Simulation summary

crystal & system & method & remark & result \\
\hline
C adsorbed on Nb(110) & C at its most stable site, 1.6 atoms/nm² & rev-vdW-DF2 & - & vibrational wavenumber of C in the frozen host (lowest of its three modes) 302 1/cm; second lowest of the three C normal-mode frequencies in a rigid host 503 1/cm; highest of the three C normal-mode frequencies in a rigid host 743 1/cm \\
excess carbon atom in a-Ta$_{4}$N$_{5}$ & in one cell, at the highest saddle of the easiest endless path, with nearby atoms N 1.50, Ta 2.02, Ta 2.06, Ta 2.37 Å away & r²SCAN & a learned potential made the glass; no mode is imaginary here, as the unstable one also moves the host & vibrational frequency ν$_{min}$ of C (lowest of 3 modes, fixed host) 298 1/cm; middle of the three C normal-mode frequencies in a rigid host 584 1/cm; highest of the three normal-mode frequencies of carbon in a rigid host 928 1/cm \\